crystal, symmetry, system, method, remark, relative change in the (001) interplanar spacing [%]
tetragonal ordered Cd0.8Zn0.2Se, I-4, biaxially strained by -3.6% in the (001) plane, HSE06, -, 4.717
LaBi2O4Cl, P4/mmm, +1% biaxial strain in the (001) plane, r²SCAN, -, -0.678
tetragonal Fe4CoGa5 intermetallic, P4/mmm, biaxially strained by -1% in the (001) plane, PBEsol, -, 1.241
tetragonal uranium iridium germanide UIr2Ge2, I4/mmm, biaxially strained by +3% in the (001) plane, PBEsol, not the ground state, -2.335
tetragonal ordered Sn0.625Ge0.375O, P4mm, biaxially strained by +1.5% in the (001) plane, r²SCAN+rVV10, -, -1.105
tetragonal ordered Sn0.5Ge1.5Pb3, I-4m2, biaxially strained by +1.5% in the (001) plane, r²SCAN, -, -1.774
Ru2CoPt4Cu, P4/mmm, -1.5% biaxial strain in the (001) plane, PBEsol, -, 1.665
tetragonal thallium manganese tin telluride Tl2MnSnTe4, I-42m, biaxially strained by -1% in the (001) plane, r²SCAN, -, 0.527